KSrHgAs (F$\bar{4}$3m); PET-MAD-S 1.6 (machine-learned potential); heat of formation -0.71 eV per atom
NbS2 (P63/mmc); r2SCAN+D3(BJ); heat of formation -1.28 eV per atom; vs observed: NbS2 (phase not stated): formation enthalpy -356 kJ/mol, or -1.23 eV/atom (298.15 K)
Ti2N2O (Cmc21); OFR2; heat of formation -1.99 eV per atom
CoNiB$_2$ (Pmn2$_1$); optB86b-vdW; heat of formation -0.34 eV per atom
Sn$_4$N$_4$At$_3$Br (Fmm2); r2SCAN+D3(BJ); heat of formation -0.13 eV per atom
TaMoCuPt (Pmmm); DFT-HSE06 (remark: doubtful: it includes the strain energy of another functional's geometry); heat of formation -0.18 eV per atom
Mg$_3$Co$_4$Si$_4$ (I$\bar{4}$3m); MACE-MPA-0 (machine-learned potential); heat of formation -0.36 eV per atom
InAl$_4$As$_4$Sb (Imm2); DFT-PBEsol; heat of formation -0.30 eV per atom
NaInS$_2$ (I$\bar{4}$2d); DFT-r2SCAN; heat of formation -1.09 eV per atom
TlSe-type InGaSe2 (I4/mcm); DFT (LDA); heat of formation -0.47 eV per atom
Be$_2$Si$_2$P$_3$Bi (C2); DFT-PBEsol; heat of formation -0.14 eV per atom
La3YTeSe3At4 (Cm); PET-MAD-S 1.6+D3(BJ) (machine-learned potential); heat of formation -1.86 eV per atom
In$_3$Al$_2$P$_4$Sb (Imm2); r2SCAN+rVV10 (remark: doubtful: it includes the strain energy of another functional's geometry); heat of formation -0.39 eV per atom
Fr2AsOCl5 (I4mm); r2SCAN+D3(BJ) (remark: doubtful: it includes the strain energy of another functional's geometry); heat of formation -1.44 eV per atom
Sr$_2$HfTe$_4$ (Pbam); DFT-r2SCAN; heat of formation -1.51 eV per atom
Rb$_2$SrCd$_2$S$_4$ (C2/m); DFT (LDA) (remark: doubtful: it includes the strain energy of another functional's geometry); heat of formation -1.25 eV per atom